First-principles data

w-AlN, substitutional Ca on the Al site (Ca(Al)), charge +1, spin 1, about Cs symmetry, nucleus: Al with 4 N at 1.86 to 1.91 Å, 1.91 Å from the atom with the most spin, mean of 2 alike
functional: hybrid DFT (HSE06)
remark: the isotropic part lacks core polarization
aluminum-27 A-tensor principal value closest to zero: -11.7 MHz
intermediate-magnitude principal component of A(²⁷Al): -13.0 MHz
largest-magnitude principal component of A(²⁷Al): -13.2 MHz

4H-SiC, interstitial O atom paired with substitutional P on the Si site (O(i)–P(Si)), 4H polytype, charge -1, Cs symmetry, local vibrational mode: the 3rd highest of 5, in a phonon gap
functional: DFT (r2SCAN)
remark: its lab check passed, but had no case like this
isotopic shift Δω in the harmonic approximation (¹³C relative to ¹²C at a site 1.88 Å from the P of the defect): -14.1 1/cm

the aqueous equilibrium [Ni(C2H3N3)2(H2O)4]²⁺ ⇌ [Ni(C2H2N3)(C2H3N3)(H2O)4]⁺ + H⁺, ligand, in any protonation state: 1,2,4-triazole
functional: r²SCAN-D4/SMD//B3LYP-D4 with no outer waters and a literature proton hydration energy
remark: the same calculation in ωB97M-V/SMD missed its lab check; the method's mean absolute error on like measurements is 4.0 log units
pK_a at 25 °C: 5.9

reaction HMe-amd* → Me-amd* + H* on Ni/Si-terminated NiSi(010) (axes b < a < c), HMe-amd: N,N'-dimethylacetamidine, Me-amd: N,N'-dimethylacetamidinate
functional: r²SCAN+rVV10//rev-vdW-DF2
remark: the same calculation in rev-vdW-DF2 missed its lab check
E_a from the adsorbed reactant: 0.96 eV
E_TS − E(gas-phase reactant): -1.75 eV

surface reaction Al(N(CH3)2)(C5H5)(ad) → Al(N(CH3)2)(ad) + C5H5(ad) on Al-terminated NiAl (100)
functional: r²SCAN+rVV10//rev-vdW-DF2
remark: this method puts whole depositions too far uphill; an adsorbate's ring lies on the surface, and has nearly left its metal
ΔE_rxn (species adsorbed separately): -0.43 eV

Ruddlesden-Popper Sr5Ti4O13 with Sr-site Ba substitution (x = 4/2 per formula unit), lowest arrangement found, stress-free, space group Fmm2, the ideal Ruddlesden-Popper cell's axes a ≤ b
functional: DFT (LDA)
remark: the same calculation in PBEsol on the r2SCAN+rVV10 structure missed its lab check
optical dielectric constant ε_opt (E ∥ a): 6.02
high-frequency relative permittivity ε_∞ in the b direction: 6.02
c-axis electronic dielectric constant: 5.80

the reaction MoCl5* + SiCl3* → MoCl4* + SiCl4* on Si-terminated hexagonal MoSi2(10-11)
functional: harmonic transition-state theory on optB88-vdW//rev-vdW-DF2
remark: the same calculation in rev-vdW-DF2 missed its lab check on barriers; the surface itself rearranges; further bonds break past the saddle
log10 of the forward rate constant in s⁻¹ at 200 °C, per site at unit coverages: 3.0
log10 of the forward rate constant in s⁻¹ at 300 °C, per site at unit coverages: 4.8
log10 of the forward rate constant in s⁻¹ at 400 °C, per site at unit coverages: 6.0
lg(k_rev/s⁻¹) at 300 °C, site-normalised, unit coverages: 5.2

uncovered Co(0001) surface, reaction BCl3 → BCl2* + Cl* (dissociative adsorption), cell cross-section 0.84 nm² parallel to the surface
functional: r²SCAN+rVV10
remark: not checked against measurements
adsorption energy before reaction, E(adsorbed) − E(separated): -1.45 eV
reaction energy with the separated reactants as the zero of energy, to the product: -2.07 eV